DFT results

r²SCAN with HSE06 band edges predicts that an AuCu3/GaN(10-10) Schottky junction (remark: this method failed its lab check) has an electron barrier of 1.20 eV and a hole barrier of 1.95 eV.
r²SCAN+rVV10 predicts that Cr(110) on Al-ended V2AlC(0001) (211 MAX structure) has a work of separation of 3.95 J/m², a work of adhesion (at most twice the metal's surface energy) of 3.95 J/m², a contact angle of 75 degrees and a spacing of 2.28 Å.
r²SCAN+rVV10 gives cubic ThO2(111) on a hexagonal Sc2O2S(0001) substrate a work of separation of 0.98 J/m², a shortest distance across of 1.97 Å and an interface dipole of -0.58 eV.
r²SCAN+rVV10 predicts that Im-3 IrAs3(100) on I-4 Cu2ZnGeTe4(001) has a work of separation of 1.23 J/m² and a shortest distance across of 2.43 Å.
HSE06 + SOC gives Cd0.875Mg0.125Te/MgSe0.125Te0.875 on MgSe0.125Te0.875(110) an electron barrier from the first layer into the second of 0.672 eV, a hole barrier from the first layer into the second of 0.761 eV, a calculated first layer's gap of 1.441 eV and a calculated second layer's gap of 2.873 eV.
r²SCAN+rVV10 with HSE06 band edges gives the B2 SmRh(110)/monoclinic GaTe(20-1) contact (remark: this method failed a lab check: a barrier's change between two metals on one substrate; 4f levels left out) an electron barrier of 0.89 eV and a hole barrier of 0.76 eV.
r²SCAN+rVV10 predicts that tetragonal WSi2(101) on a rhombohedral Sb2Te3(0001) substrate (remark: this method failed a lab check: work of separation) has a work of separation of 0.92 J/m².
r2SCAN meta-GGA gives the Y3Cd/amorphous Al2O3 interface (remark: a learned potential made the glass; this method failed a lab check: effective work function on HfO₂) an effective work function of 3.477 eV.
r²SCAN with HSE06 band edges gives LuSi on Si(110), with segregated Y (remark: this method failed its lab check) an electron barrier of 0.35 eV and a hole barrier of 0.77 eV.
HSE06 + SOC gives the AlAs0.375P0.625/In0.1875Al0.8125As0.5625P0.4375 interface, coherently strained to (110)-oriented AlP0.8125Sb0.1875 an electron barrier from the first layer into the second of 0.085 eV, a hole barrier from the first layer into the second of -0.253 eV, a calculated first layer's gap of 2.043 eV and a calculated second layer's gap of 1.876 eV.
r²SCAN+rVV10 gives Fm-3m Pd(100) on Pm-3m SrTiO3(100) (remark: this method failed a lab check: work of separation) a work of separation of 1.87 J/m².
r2SCAN meta-GGA predicts that a Ba/diamond(110) Schottky junction has an interface energy of 3.61 J/m².
r²SCAN+rVV10 with HSE06 band edges gives the face-centered cubic Pt(111)/quartz-type AlAsO4(0001) contact (remark: this method failed a lab check: a barrier's change between two metals on one substrate) an electron barrier of 1.92 eV and a hole barrier of 4.31 eV.
r²SCAN+rVV10 gives body-centered cubic W(111) on a cubic SrMg(111) substrate a work of separation of 2.70 J/m², a shortest distance across of 2.66 Å and a contact potential of 1.28 eV.
r2SCAN meta-GGA gives the crystalline NbZrN2/amorphous HfSiO4 interface, with 4.5 O/nm² at the interface (remark: a learned potential made the glass) a work function of the parted electrode of 5.042 eV.
r2SCAN meta-GGA predicts that amorphous SiO2/largely crystalline HfO2 with an oxide layer whose cations are 75% Sm and 25% Ti (remark: a learned potential made the glass) has a threshold shift of -0.375 V, an added thickness of 2.733 Å and an energy per cation from its crystalline oxide of -0.151 eV.
r²SCAN+rVV10 predicts that a CoAl(110)/Ta3N5(110) (pseudobrookite structure) stack (remark: this method failed its lab check) has a work of separation of 1.94 J/m², a work of adhesion (at most twice the metal's surface energy) of 1.94 J/m² and a contact angle of 106 degrees.
r2SCAN meta-GGA predicts that the crystalline CrPt/amorphous HfO2 interface (remark: a learned potential made the glass; this method failed its lab check) has an effective work function of 4.455 eV.
r²SCAN+rVV10 gives cubic LaMg2(110) on a bixbyite Dy2O3(110) substrate a shortest distance across of 2.01 Å and an interface dipole of 1.81 eV.
r²SCAN+rVV10 gives cubic BaF2(111) on a cubic SiGe(110) substrate a work of separation of 0.74 J/m², a shortest distance across of 1.69 Å and an interface dipole of -1.77 eV.
r²SCAN+rVV10 predicts that a Mo(110)/LaOBr(001) (matlockite structure) stack has a spacing of 2.41 Å.
r²SCAN+rVV10 predicts that Fm-3m CaO(100) on R3m GeTe(11-20) has a work of separation of 0.49 J/m², a shortest distance across of 1.84 Å and an interface dipole of -1.64 eV.
r²SCAN+rVV10 predicts that tetragonal Zr9S2(110) on an α-CaF2(110) substrate (remark: this method failed a lab check: work of separation) has a work of separation of 1.21 J/m².
r²SCAN+rVV10 gives tetragonal NbAs(103) on an α-CaF2(111) substrate a shortest distance across of 2.10 Å and an interface dipole of 1.27 eV.
r2SCAN meta-GGA gives IrTc on amorphous Al2O3 (remark: a learned potential made the glass) a work function of the parted electrode of 4.609 eV and a unrelaxed work of separation of 1.953 J/m².
r²SCAN+rVV10 with HSE06 band edges predicts that the CaF2-type NiSi2(110)/monoclinic Y2SiO5(20-1) contact (remark: this method failed a lab check: a barrier's change between two metals on one substrate) has an electron barrier of 2.29 eV and a hole barrier of 4.27 eV.
r²SCAN+rVV10 predicts that orthorhombic GdScO3(001) on a cubic MgAl2O4(110) substrate has a work of separation of 2.70 J/m², a shortest distance across of 1.77 Å and an interface dipole of -0.83 eV.
r²SCAN+rVV10 predicts that tetragonal LaOBr(001) on a 3C-Ag(100) substrate (remark: this method missed its lab check) has a static permittivity of the film's bulk crystal along the normal of 11.1 and an electronic permittivity of the film's bulk crystal along the normal of 4.27.
r²SCAN+rVV10 gives cubic V3Sn(100) on an anti-K2NiF4-type Ca4Bi2O(001) substrate a shortest distance across of 2.74 Å and an interface dipole of -0.36 eV.
r2SCAN meta-GGA gives H interstitial at the TiSi(001)/Si(111) interface (0.49×10¹⁴ cm⁻²) (remark: an idealized interface; this method failed its lab check) a shift of the electron barrier (doped less clean) of -0.01 eV.
r²SCAN+rVV10 gives bilayer NaTaCl6 (remark: this method failed a lab check: normal stiffness) a normal stiffness of 31.4 GPa/nm.
r²SCAN+rVV10 with HSE06 band edges gives the orthorhombic V3B4(001)/tetragonal Ga2Te5(121) contact (remark: this method failed a lab check: a barrier's change between two metals on one substrate) an electron barrier of 0.17 eV and a hole barrier of 1.33 eV.